formula  symmetry  system  functional  remark  result
Co<sub>3</sub>ZnGa<sub>2</sub>  P4/mmm  -  GGA-PBEsol  -  average volume per atom 11.4 Å³/atom
NbW<sub>2</sub>Mo<sub>8</sub>(110) slab  C2/m  film 8.3 angstroms in thickness  GGA-PBEsol  -  calculated band gap 0.00 eV
CaSc<sub>4</sub>Ga<sub>5</sub>  P4/mmm  -  r²SCAN  -  average volume per atom 19.6 Å³/atom
Pt<sub>4</sub>ZnAu<sub>3</sub>  Fmm2  -  GGA-PBEsol  -  heat of formation -0.08 eV/atom
Zn<sub>3</sub>Ga<sub>2</sub>Ge<sub>3</sub>N<sub>8</sub>  P-4  substitutional C impurity at the N site (C<sub>N</sub>) (next to 1 Ga, 2 Ge and 1 Zn), on 1 of 16 sublattice sites  SevenNet-0 (machine-learned potential)  -  substitutional energy 2.19 eV
MgSbSe<sub>2</sub>Br  C2/m  -  HSE  -  average volume per atom 26.9 Å³/atom
MnPt<sub>3</sub>O<sub>6</sub>  Cmmm  -  r²SCAN  not the ground state  lattice parameter a 7.142 angstrom; unit-cell parameter b 10.02 angstrom; c lattice constant 3.187 angstrom
Cd2OS  P3m1  neutral Cd vacancy (next to 3 O and 1 S), 36-atom cell  HISS  doubtful  calculated largest gap near E<sub>F</sub> 1.333 eV; total magnetization of the cell 2 μB
Ba<sub>6</sub>MoWO<sub>12</sub>  R-3  -  evGW0@r2SCAN  -  calculated band gap 4.41 eV
BaSrPtZn  R3m  -  rMS-RPBEl  doubtful: it includes the strain energy of another functional's geometry  heat of formation -0.54 eV/atom
BaMg2AgGa  I4mm  -  HSEsol  -  density of electronic states g(E) within roughly 0.4 eV on either side of the Fermi level 0.547 states/eV per atom
Rh<sub>2</sub>Sn(001) slab  Pnma  film 8.0 angstroms in thickness  SOGGA  -  density of electronic states g(E) within roughly 0.2 eV on either side of the Fermi level 1.102 states/eV per atom
Mg<sub>2</sub>AgInTe<sub>4</sub>  I-42m  substitutional Pb impurity at the In site (Pb<sub>In</sub>), on 1 of 5 sublattice sites  GGA-PBEsol  doubtful: the moment doesn't fit the electron count, so bands are partly filled on this k-mesh  calculated largest gap near E<sub>F</sub> 0.632 eV; calculated HOMO-LUMO gap 0.000 eV
magnesium hexafluorostannate(11-20) slab  R-3  film 5.3 angstroms in thickness  GGA-PBEsol  doubtful: the cells may differ in a second way, such as a distortion that only some of them made, so their differences needn't come from the stated change  surface formation energy 0.52 J m⁻²
SiN2  Pa-3  B substituting for N, 1 in 16  mBJ  -  calculated largest gap near E<sub>F</sub> 2.762 eV; calculated HOMO-LUMO gap 1.485 eV
SrPb<sub>2</sub>F<sub>6</sub>(110) slab  Immm  film 10.1 angstroms in thickness  GGA-PBEsol  -  calculated band gap 4.34 eV